DFT results

Task: estimate the r2SCAN result for a Ga atom (bonded to 5 O; 3.92 Å from the defect) at interstitial H (charge +1; as a hydroxyl; nearest metals Ga at 2.3 Å, Ga at 2.5 Å, Ga at 2.5 Å, Ga at 2.7 Å and Ga at 3.2 Å) in amorphous In-Ga mixed oxide with a molar In-to-Ga ratio of 1:5 (remark: such values missed their lab check; a learned potential made the glass; the sign means little, as η is near 1).
Answer: ⁷¹Ga QCC (C_Q) -7.7 MHz and EFG tensor asymmetry 0.94

Q: What does ωB97X-D3(BJ) give for gaseous SnCl3(hfac)⁺ (doublet, cation of: trichloro(hexafluoroacetylacetonato)tin)?
A: The Sn–Cl distance (center to ligand) is 2.248 Å, the shortest central atom–ligand distance d(Sn–O) is 2.178 Å, the maximum Sn–O distance (central atom to ligand) is 2.660 Å, the narrowest Cl–Sn–Cl angle is 110 degrees, the largest chlorine–tin–chlorine bond angle is 127 degrees and the smallest Cl–Sn–O bond angle is 76 degrees.

Task: estimate the RPBE//rev-vdW-DF2 result for Ru(chd)(CO)3 adsorbed on Ru(10-15) precovered with 5.9 NH per nm² (1.69 nm² cell, chd: 1,3-cyclohexadiene) (remark: the same calculation in rev-vdW-DF2 missed its lab check on clean surfaces; the layer rearranges into a higher form than its reference, and a lower one may exist; an adsorbed state may be short-lived; it may split as it lands; the search may have missed a lower arrangement of the layer; it binds differently on the clean surface).
Answer: weakening of adsorption relative to the clean surface (positive if weaker) 1.51 eV

Q: What does LAK on r2SCAN geometries give for an O atom (of a hydroxyl; neighbours Ga at 1.86 Å (which has 5 O), In at 2.11 Å (6 O); H at 1.015 Å; 1.01 Å from the defect) at interstitial H (charge +1; as a hydroxyl; nearest metals Ga at 2.3 Å, In at 2.7 Å, In at 2.7 Å, In at 2.9 Å and In at 2.9 Å) in amorphous In-Ga-Zn oxide (In:Ga:Zn = 3:1:2) (remark: such values missed their lab check; a learned potential made the glass; includes a lasting rearrangement of the glass)?
A: The ¹⁷O QCC (C_Q) is 5.64 MHz and the EFG tensor asymmetry is 0.59.

Task: estimate the PBEsol result for the [1$\bar{1}$0]-axis Σ11 (113) symmetric tilt CSL boundary with ruthenium solute atoms in body-centred cubic molybdenum (with 1.01 solute atoms per square nanometre) (remark: the same calculation in r2SCAN missed its lab check).
Answer: minimum segregation energy over all sites, relative to the most stable bulk Mo site (negative if bound) -1.01 eV

Task: estimate the r2SCAN result for an In atom (bonded to 4 O; 3.34 Å from the defect) at an O vacancy (charge +2; the missing O was bonded to 3 Ga; nearest metals Ga at 2.3 Å, Ga at 2.3 Å, Ga at 2.9 Å, Zn at 3.0 Å and Ga at 3.0 Å) in non-crystalline In–Ga–Zn oxide with [In]:[Ga]:[Zn] = 1:4:1 (remark: such values missed their lab check, which had only other elements; a learned potential made the glass; includes a lasting rearrangement of the glass).
Answer: ¹¹⁵In NQCC (C_Q) -179 MHz and EFG tensor asymmetry 0.55

Q: What does HSE06 (relaxed in HSE06) + transition-state theory with r2SCAN prefactors give for interstitial hydrogen in amorphous indium gallium zinc oxide (In:Ga:Zn = 4:1:1) (realization no. 7 of the 174-atom cell) (remark: a learned potential made the glass; the activation energy is too high, to judge by measurements; corrected for the glass's own relaxation)?
A: The effective activation energy of defect diffusion, charge state +1, 100 to 400 °C is 0.91 eV and the log10 of the pre-exponential factor of the diffusion coefficient in cm²/s, q = +1, from 100 to 400 °C is -1.9.

Q: What does PBEsol ΔSCF on r2SCAN+rVV10 geometries give for a Sn atom (in C4H12N2Sn; bonded to 2 N, and to 4 O of the surface) of the adsorbed product of the step O-H* + O-Sn(NMe2)3* → (O)2Sn(NMe2)2* + HNMe2 (earlier: Sn(NMe2)4 binds at O-H and loses NMe2 as HNMe2) on hydroxylated β-Ga$_2$O$_3$(010) surface with 5.8 terminal and 5.8 bridging OH groups per nm² (at a coverage of 0.73/nm²) (remark: its lab check passed, but had no case like this; its calibration, in a metal, may not carry over; the product may have lower forms)?
A: The Sn 3d5/2 core-level binding energy (CLBE, from the surface's pre-adsorption vacuum level, aligned to one measured peak) is 490.85 eV.

Task: estimate the HSE06 on r2SCAN geometries result for an O atom (bonded to 2 Ga and 1 Zn; to 2 Ga and 2 Zn without the defect; 2.81 Å from the defect) at an O vacancy holding one H (charge +1; as H on metal; the missing O was bonded to 1 Ga and 2 Zn; nearest metals Zn at 1.7 Å, Zn at 2.0 Å, Ga at 2.9 Å, Ga at 3.0 Å and Ga at 3.4 Å) in amorphous Ga-Zn mixed oxide with a molar Ga-to-Zn ratio of 1:1 (remark: such values missed their lab check; a learned potential made the glass).
Answer: ¹⁷O QCC (C_Q) -6.27 MHz

Task: estimate the ωB97X-D3(BJ) result for an intermediate of the gas-phase ligand exchange Rh(acac)(cod) + SiH2Cl2 → RhH(cod) + SiHCl2OC(CH3)(CHC(CH3)(O)) (singlet, whose only reacting bonds are the old Rh-O and the new Rh-H, off the path; acac: acetylacetonate, cod: 1,5-cyclooctadiene).
Answer: Si–O separation for the bond created by the reaction 2.97 Å and MBO(Si–O) for the bond formed during the reaction 0.00

Q: What does r2SCAN give for a Zn atom (bonded to 5 O; 3.68 Å from the defect) at interstitial H (charge +1; as a hydroxyl; nearest metals Ga at 2.4 Å, Ga at 2.5 Å, Ga at 2.5 Å, Zn at 3.0 Å and Ga at 3.1 Å) in amorphous Ga-Zn mixed oxide with a molar Ga-to-Zn ratio of 5:1 (remark: not checked against measurements; a learned potential made the glass; without the cell's charged background, about 0.2 eV higher per unit of positive charge; with the core hole its sign may differ)?
A: The initial-state chemical shift of the Zn 1s binding energy from its mean in the defect-free film is -0.19 eV and the initial-state zinc 1s core-electron binding energy minus that of the same atom without the defect is 0.02 eV.

Q: What does LAK on r2SCAN geometries give for an O atom (bonded to 4 In; 2.79 Å from the defect) at an O vacancy holding one H (charge -1; as H on metal; the missing O was bonded to 3 In; nearest metals In at 1.8 Å, In at 2.1 Å, In at 2.7 Å, In at 3.5 Å and In at 3.6 Å) in amorphous In-Zn mixed oxide with a molar In-to-Zn ratio of 2:1 (remark: such values missed their lab check; a learned potential made the glass; it may ionize in a larger cell; metals trap two of the electrons, and in HSE06 such forms are almost never as stable as charge +1)?
A: The ¹⁷O QCC (C_Q) is -1.21 MHz.

Q: What does r2SCAN+rVV10 give for layered-perovskite (Ruddlesden–Popper) Sr$_5$Ti$_4$O$_{13}$ with 2 Ti→Al substitutions and 1 O vacancy per 2 formula units (lowest-energy arrangement found, stress-free, space group C2, axes of the ideal Ruddlesden-Popper cell with a ≤ b) (remark: this method missed its lab check; the cell is polar, so this may be a frozen ferroelectric's response)?
A: The frequency of the a-polarised soft phonon is 103 cm-1, the soft-mode wavenumber along b is 103 cm-1, the ω$_{soft}$ (E ∥ c) is 178 cm-1, the soft-mode fraction of the ionic dielectric constant along a is 0.17, the soft-mode fraction of the ionic dielectric constant along b is 0.15 and the relative weight of the soft mode in the phonon part of the permittivity (E ∥ c) is 0.27.

Task: estimate the LDA result for an antiparallel bilayer of WGe2N4 in AbBcBbA CbBaBbC stacking (stacking order: bottom → top, anions: uppercase) (remark: not checked against measurements).
Answer: theoretical energy gap 1.21 eV

Task: estimate the r2SCAN+rVV10 result for a shorted capacitor of polar (Pca21) ZrO2 (001) between Ta-ended TaC(111) electrodes (8 cation planes thick, rock-salt TaC strained to fit the film, abrupt single-domain model, polarization counted from cubic fluorite) (remark: not checked against measurements).
Answer: electric field across the film thickness (negative when opposing the polarisation) 4.4 MV/cm

Task: estimate the r2SCAN on r2SCAN+rVV10 geometries result for the reaction Ge-Se + H2 → Ge-H + H-Se of one molecule with one Ge-Se bond in GeSe in the amorphous state (reaction at the bond whose TS lies lowest of those examined) (remark: barely checked against measurements; a learned potential made the glass; probably about 0.2 eV too low, to judge by coupled cluster on molecules; a higher saddle may lie on the way).
Answer: E$_a$ (from the molecule's lowest state next to the bond) 0.82 eV

Task: estimate the r2SCAN-D4//ωB97X-D3(BJ) result for the gas-phase protolysis WHCp2Cl + HCl → WCp2Cl2 + H2 (remark: the same calculation in ωB97M-V missed its lab check on transition metals' reaction enthalpies).
Answer: Δ$_r$H(298 K) -45.7 kJ mol⁻¹

Q: What does r2SCAN give for an In atom (neighbours O at 2.11, 2.20, 2.20, 2.26, 2.31 and 2.34 Å; nearest metal Zn at 3.20 Å; 4.17 Å from the defect) at an O vacancy with one H 2.9 Å away (charge 0; as H on metal; the missing O was bonded to 3 In; the metals nearest to the vacant site are In at 2.1 Å, In at 2.5 Å, In at 2.6 Å, Ga at 2.7 Å and Ga at 3.1 Å) in non-crystalline In–Ga–Zn oxide with [In]:[Ga]:[Zn] = 2:1:3 (remark: not checked against measurements; a learned potential made the glass; the structure isn't a minimum in HSE06; it may ionize in a larger cell; this method's Ga and In couplings were 30 to 70% too small in two measured radicals; the isotropic part lacks core polarization; this form is never the stable one in HSE06)?
A: The A$_{iso}$(¹¹⁵In) is 164 MHz, the principal hyperfine parameter A$_{ii}$ of ¹¹⁵In (smallest in magnitude) is 162 MHz, the ¹¹⁵In hyperfine interaction along the principal axis of second-strongest coupling is 162 MHz and the ¹¹⁵In A-tensor principal value (largest by absolute value) is 168 MHz.

Q: What does PBEsol give for the solute Ge on the (100) surface of copper [Fm$\bar{3}$m] (on unreconstructed stepped (9 $\bar{1}$ 1) with 11.4 Å terraces and step edges parallel to [011], one Ge every 7.6 Å along the step direction) (remark: the same calculation in r2SCAN+rVV10 missed its lab check)?
A: The step-edge binding energy E$_b$ (most favourable terrace site to most favourable step site, positive for attraction to the step) is 0.17 eV, the step energy change Δβ per unit length (Ge moved from terrace to step) is -23 meV/Å, the log10 enrichment factor of the preferred step site over the preferred terrace site from dilute-limit Boltzmann statistics at 25 °C is 2.9, the log10 enrichment factor of the preferred step site over the preferred terrace site from dilute-limit Boltzmann statistics at 200 °C is 1.8 and the log10 enrichment factor of the preferred step site over the preferred terrace site from dilute-limit Boltzmann statistics at 400 °C is 1.3.

Q: What does HSE06 give for Zn replacing Hf near the interface of an amorphous HfO$_2$ layer on amorphous InGa$_3$Zn$_2$O$_8$ (a-InGa$_3$Zn$_2$O$_8$ side, 0.1 Å from interface 1, site with 6 O nearest neighbors) (remark: one site in one model; this method missed its lab check)?
A: The one third of the trace of the 17O hyperfine tensor A, atom with the most spin, charge state +1 is -56.8 MHz.

Q: What does DD-PBE0 on HSE06 geometries give for a N-on-O substitution complexed with an Al-on-Hf substitution in HZO [Pc] (polar orthorhombic phase, Hf and Zr in alternate (001) planes, charge -1, spin 1/2, on the O site with 2 Hf and 1 Zr at a mean 2.11 Å, about C1 symmetry, nucleus: Al with 5 O at 1.91 to 2.06 Å and 1 N at 1.97 Å, part of the defect, 1.97 Å from the atom with the most spin) (remark: this charge is never the stable one; the isotropic part lacks core polarization)?
A: The isotropic component of the aluminum-27 hyperfine interaction is -35.7 MHz and the b(²⁷Al) = (A$_∥$ − A$_{iso}$)/2 is 0.89 MHz.

Q: What does PBEsol with a finer k-mesh on r2SCAN+rVV10 geometries give for an orthorhombic (Pca2_1) Hf$_{0.5}$Zr$_{0.5}$O$_2$(001) ferroelectric capacitor with O-terminated IrO$_2$(100) electrodes at zero bias (8 cation planes thick, ordered alloy, rutile IrO2 strained to fit the film, abrupt single-domain model, polarization counted from cubic fluorite, with 1/2 O added and 1/2 H added for each outermost cation at its top interface) (remark: not checked against measurements)?
A: The areal energy difference ΔE/A (polarised up minus polarised down) is -0.89 J/m2.

Task: estimate the RPBE on rescaled r2SCAN geometries result for a free-standing 0.64 nm thick (010) film of Cu$_3$Al [Pmmn] (5 atomic planes, both surfaces terminated by mixed Al-Cu layers, b longer than a, at 300 K, conduction along [001]) (remark: not checked against measurements).
Answer: G$_{ball}$/W 7.74 G₀/nm, area-specific ballistic conductance G$_{bal}$/A 0.913 ×10¹⁵ S/m², Sharvin conductance per unit area relative to the bulk value 0.975 and conductivity relative to bulk at the same constant relaxation time 0.854

Q: What does PBEsol on r2SCAN+rVV10 geometries give for a shorted capacitor of polar (Pca21) Hf0.5Zr0.5O2 (111) between Ru(0001) electrodes (6 cation planes thick, ordered alloy, hcp Ru strained to fit the film, abrupt single-domain model, polarization counted from cubic fluorite, with Sr in place of all the outermost cations and 1 O removed for each outermost cation at its top interface, polarized toward the top interface) (remark: the same calculation in HSE06 missed its lab check; rough, as the potential in the film isn't linear)?
A: The electron Schottky barrier height with polarization pointing away from the interface is 1.42 eV, the electron barrier height for polarization directed toward the interface is 2.42 eV, the depth of the valence-band maximum below the electrode Fermi level (P away from the interface) is 2.68 eV and the depth of the valence-band maximum below the electrode Fermi level (P toward the interface) is 1.68 eV.

Q: What does rev-vdW-DF2//r2SCAN+rVV10 give for the etch step (*O)TiF3 + HF(g) + H2O(g) → *OH + H2O(g) + TiF4(g) (HF breaking the last Ti-O back bond, with H2O as the proton's relay; once the site has reacted with 2 HF; Ti in place of the reacting Si atom; the site also has a dative bond to *OH) on hydroxylated (101) face of α-cristobalite (SiO$_2$) bearing 4.9 Q³ silanols per nm² (simulation cell of 1.63 nm²) (remark: not checked against measurements)?
A: The co-adsorption energy of the two reactant molecules (negative if bound) is -1.40 eV.

Task: estimate the ωB97M-V//r2SCAN+rVV10 result for the reaction Zr* + F* + CH3COOH(g) → Zr(CH3COO)* + HF(g) at a top Zr atom (originally bonded to 6 F) on β-ZrF$_4$(100) surface (surface area of 1.54 nm² per cell) (remark: not checked against measurements).
Answer: reaction energy ΔE for taking up the ligand -0.74 eV

Task: estimate the PBEsol ΔSCF on HSE06 geometries result for a Hf atom (bonded to 5 O at 2.07 to 2.31 Å and 1 Hf at 3.16 Å; 1.8 Å from the defect's centre; 1.6 Å into the monoclinic HfO2 from the interface) at an O vacancy (charge -1; spin moment 1 μB; 0.8 Å into the monoclinic HfO2 from the interface) in a stack of monoclinic HfO2(001) on amorphous SiO2 (remark: atoms' shifts narrowly missed their lab check; one small model of the interface; the frozen core made Hf's shifts 21% too large in test molecules).
Answer: initial-state contribution to the Hf 4f core-level shift relative to the average line inside defect-free monoclinic HfO$_2$ -0.95 eV and core-hole screening contribution to the Hf 4f binding energy shift, referenced to the average over interior sites of defect-free m-HfO$_2$ -0.50 eV

Task: estimate the r2SCAN+rVV10 on r2SCAN geometries result for one impact of a neutral 25 eV Ar atom on fluorinated monoclinic HfO2(-111), with 18.3 F per nm², after 2.3 exchanges per nm² of O for 2 F (incident along the normal, on a line that passes 1.32 Å from F 1.0 Å above the top and 0.56 Å from Hf 0.5 Å below the top, slab at 0 K) (remark: not checked against measurements; one trajectory, not a mean; too near zero to tell its sign).
Answer: ΔE from the pre-impact slab and free projectile to the relaxed slab and everything that left it, at rest 0.14 eV

Q: What does DD-r2SCAN give for a Pd-on-Sn substitution in cassiterite (tin dioxide) (charge-state-specific ground-state geometry) (remark: the supercell may bias an open shell's anisotropy; not checked against measurements)?
A: The lowest principal value of the force dipole tensor at defect charge q = +1, Fermi level at the top of the valence band (positive when it dilates the crystal) is -8.4 eV, the middle of the three eigenvalues of the elastic dipole P, charge state q = +1, Fermi level pinned at the VBM, P > 0 for expansion is -3.4 eV and the P$_{max}$(q = +1, E$_F$ = E$_{VBM}$), largest eigenvalue of the elastic dipole tensor (positive = expansion) is -2.1 eV.

Task: estimate the rev-vdW-DF2 result for the band of the bend of OH bonded to three Ti (6 modes per cell) at the reacting site before the step O-H* + MoO2Cl2 → O-MoO2Cl* + HCl on TiN(111) with a full next-N-site layer of O, one in three of them bearing H (in-plane cell area of 0.9 nm²) (remark: such values missed their lab check in r2SCAN+rVV10; an idealized termination; less sure, as it couples to atoms that were held).
Answer: harmonic vibrational frequency (intensity-weighted average) 622 cm-1

Q: What does LAK on r2SCAN geometries give for a Ga atom (bonded to 4 O; 3.60 Å from the defect) at an O vacancy (charge 0; the missing O was bonded to 1 Ga and 3 Zn; nearest metals Ga at 1.6 Å, Zn at 1.6 Å, Zn at 2.1 Å, Zn at 2.4 Å and Ga at 3.4 Å) in amorphous In-Ga-Zn oxide (In:Ga:Zn = 1:3:6) (remark: such values missed their lab check; a learned potential made the glass)?
A: The ⁷¹Ga QCC (C_Q) is 17.7 MHz.

Task: estimate the PBEsol ΔSCF on r2SCAN+rVV10 geometries result for a C atom (bonded to 2 H, N and C; C-N 1.45 Å, C-C 1.53 Å; one of 3 alike) of intact adsorbed Hf(NEtMe)4 on clean AlN(10$\bar{1}$0) (at a coverage of 0.59/nm²) (remark: its lab check passed, but had no case like this; partly dissociated, with a bond stretched by over 18%; at best metastable, as a reacted form is lower).
Answer: C 1s core-level binding energy (CLBE, from the surface's pre-adsorption vacuum level, aligned to one measured peak) 291.01 eV